DFT results

formula; space group; system; functional; remark; highest Γ-point phonon frequency [cm^-1]
L12 NbZn3; -; -; PBEsol; without LO-TO splitting; 252
ordered Ga0.5In0.5Bi; R3m; -; PBEsol; without LO-TO splitting; 173
Sr2HfS4; Pbam; +0.5% uniaxial strain along [010]; r2SCAN; without LO-TO splitting; 337
NiTi martensite; -; +1% uniaxial deformation along [100]; PET-OMAD-S (machine-learned potential); without LO-TO splitting; 258
PdMn8; I4/mmm; -; PET-OMat-S (machine-learned potential); without LO-TO splitting; 217
ordered Sn0.5Ge0.5; Imm2; -; SevenNet-l3i5 (machine-learned potential); without LO-TO splitting; 215
Hg-Pt-Cu compound Hg2PtCu3; P-3m1; -; HSE06; without LO-TO splitting; 169
Ti-Pt-Cu compound TiPtCu2; P4/mmm; in the unit cell of HfPtCu2; r2SCAN; without LO-TO splitting; 213
Ta2NbB4 (tantalum niobium boride); Immm; -; PBEsol; without LO-TO splitting; 769
Zr-Mo-Al-Ga compound Zr4Mo4Al3Ga; Amm2; ε_biax = +2.4% in the (001) plane, all other strains zero; r2SCAN; without LO-TO splitting; 341
C4SiTaZr2; P3m1; -; MACE-MPA-0 (machine-learned potential); without LO-TO splitting; 645
SrLa2O4 (strontium lanthanum oxide); C2/m; -; rVV10; without LO-TO splitting; 547
Cd-Ti-Rh compound Cd3TiRh4; P4/mmm; -; r2SCAN; without LO-TO splitting; 236
KY2NbO6 (potassium yttrium niobium oxide); R3; -; MACE-MPA-0 (machine-learned potential); without LO-TO splitting; 650
Ca2Cl2Te; P-3m1; -; r2SCAN; without LO-TO splitting; 232
ClO2Rb; Cmcm; (001) plane strained biaxially by -0.5%; r2SCAN; without LO-TO splitting; 829